First-principles data

Formula, System, Functional, Remark, H − H(separated reactants) at 298 K [kJ mol⁻¹]
In(CH₃O)(CH₃)₂···CH₃OH precursor complex on the gas-phase protolysis pathway to In(CH₃O)₂(CH₃) + CH₄, calculated as a singlet, ωB97M-V//ωB97X-D3(BJ), not checked against measurements, -67.2
the reactant complex of the gas-phase protolysis WO2Cl2 + CH3CH2OH → WO2(CH3CH2O)Cl + HCl, singlet, ωB97M-V//ωB97X-D3(BJ), not checked against measurements, -56.5
Ir(OH)₂F₄···H₂O precursor complex on the gas-phase protolysis pathway to Ir(OH)₃F₃ + HF, quartet spin state, r²SCAN-D4//ωB97X-D3(BJ), not checked against measurements; strong spin-orbit coupling is left out, -56.4
an intermediate of the gas-phase ligand exchange MgCp2 + AlCl3 → MgCpCl + AlCpCl2, "singlet, with both the old and the new bonds", PW6B95-D3(BJ)//ωB97X-D3(BJ), not checked against measurements, -125.2
reactant complex of the gas-phase abstraction Cu(P(CH3)3)Cp + CH3 → Cu(P(CH2)(CH3)2)Cp + CH4, in the doublet electronic state, ωB97M-V//ωB97X-D3(BJ), not checked against measurements, -6.0
reactant complex of the gas-phase protolysis Mo((CH3)3CN)2(N(CH3)2)2 + HCOOH → Mo((CH3)3CN)2(N(CH3)2)(HCOO) + HN(CH3)2, calculated as a singlet, PW6B95-D3(BJ)//ωB97X-D3(BJ), not checked against measurements, -39.5
product complex of the gas-phase ligand exchange Rh(C2H4)2(acac) + Si2H6 → RhH(C2H4)2 + CH3C(O)CHC(CH3)OSiH2SiH3, singlet; acac: acetylacetonate, PBE0-D3(BJ)//ωB97X-D3(BJ), not checked against measurements, -92.7
association complex formed by NiHCl and BH₃ in the gas phase before they exchange ligands to yield NiH₂ and BH₂Cl, triplet spin state, PW6B95-D3(BJ)//ωB97X-D3(BJ), not checked against measurements, -224.3
intermediate of the gas-phase ligand exchange W((CH3)3CN)2(N(CH3)2)2 + BH3 → WH((CH3)3CN)2(N(CH3)2) + BH2N(CH3)2, "singlet state, after bond formation but before bond cleavage", PW6B95-D3(BJ)//ωB97X-D3(BJ), not checked against measurements, -159.9
the product complex of the gas-phase silylation Al(N(CH3)2)3 + Si2H6 → Al(N(CH3)2)2(SiH3) + SiH3N(CH3)2, singlet, r²SCAN-D4//ωB97X-D3(BJ), not checked against measurements, -57.6
the reactant complex of the gas-phase ligand exchange SiH2(CH3)2 + AlH3 → SiH3CH3 + AlH2(CH3), singlet, r²SCAN-D4//ωB97X-D3(BJ), not checked against measurements, -41.0
product complex of the gas-phase silylation Ni(EtCp)2 + SiH4 → Ni(EtCp)(SiH3) + EtCpH, triplet; EtCpH: 1-ethylcyclopentadiene, PW6B95-D3(BJ)//ωB97X-D3(BJ), not checked against measurements, 97.5
intermediate species in the vapor-phase ligand exchange of CuI with AlH(CH₃)₂ producing CuH and Al(CH₃)₂I, "singlet state, after bond formation but before bond cleavage", ωB97M-V//ωB97X-D3(BJ), not checked against measurements, -160.7
the product complex of the gas-phase abstraction Cu(iPr-amd) + O → Cu(CH3CH(CH2)NC(CH3)NCH(CH3)CH3) + OH, "triplet; iPr-amd: N,N'-diisopropylacetamidinate", ωB97M-V//ωB97X-D3(BJ), not checked against measurements, -283.6
pre-reactive complex in the gas-phase reaction of ZrF₄ with (CH₃)₃CNH₂ forming Zr((CH₃)₃CNH)F₃ and HF, calculated as a singlet, PW6B95-D3(BJ)//ωB97X-D3(BJ), not checked against measurements, -102.2
association complex formed by SnH(CH₃)₃ and AlH₃ in the gas phase before they exchange ligands to yield SnH₂(CH₃)₂ and AlH₂(CH₃), calculated as a singlet, ωB97M-V//ωB97X-D3(BJ), not checked against measurements, -44.4
InF₃···HBr precursor complex on the gas-phase protolysis pathway to InBrF₂ + HF, calculated as a singlet, r²SCAN-D4//ωB97X-D3(BJ), not checked against measurements, -53.0
intermediate species in the vapor-phase ligand exchange of TaHI₄ with BH₃ producing TaH₂I₃ and BH₂I, "singlet state, after bond formation but before bond cleavage", r²SCAN-D4//ωB97X-D3(BJ), not checked against measurements, -82.9
pre-reaction complex of the gas-phase protonolysis AlH(CH₃)₂ + (CH₃)₃CNH₂ → AlH((CH₃)₃CNH)(CH₃) + CH₄, calculated as a singlet, PBE0-D3(BJ)//ωB97X-D3(BJ), not checked against measurements, -119.0
an intermediate of the gas-phase ligand exchange ReCl5 + AlH(CH3)2 → ReHCl4 + Al(CH3)2Cl, "triplet, with both the old and the new bonds, off the path", PW6B95-D3(BJ)//ωB97X-D3(BJ), not checked against measurements; strong spin-orbit coupling is left out, -165.7
encounter complex of RuH₂(PF₃)₃ and SiH₂Cl₂ en route to the oxidative-addition product RuH₂(SiH₂Cl)Cl(PF₃)₃ in the gas phase, calculated as a singlet, r²SCAN-D4//ωB97X-D3(BJ), not checked against measurements, -120.4
the product complex of the gas-phase protolysis Ir(CH2CHCHCH2)Cp + HI → Ir(CH2CHCHCH2)I + CpH, singlet, PBE0-D3(BJ)//ωB97X-D3(BJ), not checked against measurements, -70.0
ScBr₃···H₂O₂ precursor complex on the gas-phase protolysis pathway to Sc(OOH)Br₂ + HBr, calculated as a singlet, ωB97M-V//ωB97X-D3(BJ), not checked against measurements, -115.2
pre-reactive complex in the gas-phase reaction of GaF₃ with (CH₃)₂NNH₂ forming Ga(CH₃N(CH₃)NH)F₂ and HF, calculated as a singlet, ωB97M-V//ωB97X-D3(BJ), not checked against measurements, -178.8